An N atom (bonded to 2 C and Hf, and to Si of the surface) of intact adsorbed Hf(NEt2)4 on F/a-SiO$_2$ at 4.1 F atoms nm⁻² (0.69 nm⁻² coverage) was studied in r2SCAN ΔSCF on r2SCAN+rVV10 geometries (remark: its lab check passed, but had no case like this; one small patch, and a learned potential made the glass; the surface is metastable, as it has a lower form), where its binding energy E$_b$ of the nitrogen 1s level with respect to the vacuum level of the surface without adsorbates (calibrated to one measured line) equals 404.72 eV.
An N atom (bonded to 2 H and N, and to Zr of the surface) of intact adsorbed N2H4 on bare m-ZrO$_2$($\bar{1}$11) surface (0.75 nm⁻² coverage) was studied in r2SCAN ΔSCF on r2SCAN+rVV10 geometries (remark: its lab check passed, but had no case like this), where its binding energy E$_b$ of the nitrogen 1s level with respect to the vacuum level of the surface without adsorbates (calibrated to one measured line) equals 406.84 eV.